layered hexagonal AlN doped with 16.7 cat% Gd, held flat, clamped to the wurtzite phase's (0001) plane at +2% biaxial strain, one quasi-random Al40Gd8N48 cell; HSE06 on r²SCAN+rVV10 geometries (remark: not checked against measurements); energy relative to the wurtzite film 308.9 meV per formula unit
layered hexagonal GaN doped with 8.33 cat% B, held flat, clamped to the wurtzite phase's (0001) plane at -1% biaxial strain, one quasi-random Ga44B4N48 cell; PBEsol (remark: not checked against measurements); energy relative to the wurtzite film 503.4 meV per formula unit
layered hexagonal Al$_{0.67}$Sc$_{0.33}$N doped with 8.33 cat% La, held flat, clamped to the wurtzite phase's (0001) plane at +2% biaxial strain, one quasi-random Al28Sc16La4N48 cell; r²SCAN+rVV10 (remark: not checked against measurements); energy relative to the wurtzite film 193.8 meV per formula unit
layered hexagonal AlN doped with 8.33 cat% In, held flat, clamped to the wurtzite phase's (0001) plane at -1% biaxial strain, one quasi-random Al44In4N48 cell; LDA (remark: not checked against measurements); energy relative to the wurtzite film 532.4 meV per formula unit
layered hexagonal AlN doped with 27.1 cat% Sc, held flat, clamped to the wurtzite phase's (0001) plane at -1% biaxial strain, one quasi-random Al35Sc13N48 cell; PBEsol (remark: not checked against measurements); energy relative to the wurtzite film 303.5 meV per formula unit
layered hexagonal GaN doped with 16.7 cat% Y, held flat, clamped to the wurtzite phase's (0001) plane at +3% biaxial strain, one quasi-random Ga40Y8N48 cell; PBEsol (remark: not checked against measurements); energy relative to the wurtzite film 297.6 meV per formula unit
layered hexagonal Al$_{0.67}$Sc$_{0.33}$N doped with 8.33 cat% Ga, held flat, clamped to the wurtzite phase's (0001) plane at -3% biaxial strain, one quasi-random Al28Sc16Ga4N48 cell; PBEsol (remark: not checked against measurements); energy relative to the wurtzite film 434.5 meV per formula unit
layered hexagonal Al$_{0.67}$Sc$_{0.33}$N doped with 8.33 cat% Y, held flat, clamped to the wurtzite phase's (0001) plane at 0% biaxial strain, one quasi-random Al28Sc16Y4N48 cell; r²SCAN+rVV10 (remark: not checked against measurements); energy relative to the wurtzite film 223.0 meV per formula unit
layered hexagonal AlN doped with 8.33 cat% La, held flat, clamped to the wurtzite phase's (0001) plane at -3% biaxial strain, one quasi-random Al44La4N48 cell; HSE06 on r²SCAN+rVV10 geometries (remark: not checked against measurements); energy relative to the wurtzite film 573.4 meV per formula unit
AlN:Ca,Si (8.33 and 8.33 cat%, respectively), layered hexagonal structure with the layers fixed flat, clamped to the wurtzite phase's (0001) plane at +2% biaxial strain, one quasi-random Al40Ca4Si4N48 cell; PBEsol (remark: not checked against measurements); energy relative to the wurtzite film 276.8 meV per formula unit
layered hexagonal AlN doped with 8.33 cat% Sc, held flat, clamped to the wurtzite phase's (0001) plane at -3% biaxial strain, one quasi-random Al44Sc4N48 cell; r2SCAN (remark: not checked against measurements); energy relative to the wurtzite film 645.2 meV per formula unit
layered hexagonal Al$_{0.67}$Sc$_{0.33}$N doped with 16.7 cat% Ga, held flat, clamped to the wurtzite phase's (0001) plane at -1% biaxial strain, one quasi-random Al24Sc16Ga8N48 cell; PBEsol (remark: not checked against measurements); energy relative to the wurtzite film 296.9 meV per formula unit